DFT results

When LaCoAuGe2 (I-4m2) is calculated with r2SCAN, the volume scaling exponent of the magnetic moment is 0.55 and the bulk modulus is 103 GPa. We ran r²SCAN+U on rhombohedral RbFe(CO<sub>3</sub>)<sub>2</sub> (R-3) and found that its ΔE<sub>f</sub> is -1.74 eV/atom. We ran r²SCAN+U+rVV10 on orthorhombic TiBrCl (Pmn2<sub>1</sub>) and found that its CBM effective mass is 6.10 m₀. We ran r2SCAN on Sn-119 Moessbauer spectrometry of hexagonal Ca-Cu-Ga-Sn compound Ca<sub>3</sub>CuGa<sub>3</sub>Sn<sub>2</sub> (P-62m) and found that its isomeric shift of Sn referred to CaSnO<sub>3</sub> or SnO<sub>2</sub> is 2.05 mm/s, its Sn Mössbauer ΔE<sub>Q</sub> is 2.15 mm/s, its V<sub>zz</sub> at the Sn nucleus is -25.9 ×10²¹ V/m² and its quadrupole asymmetry parameter for tin is 0.00.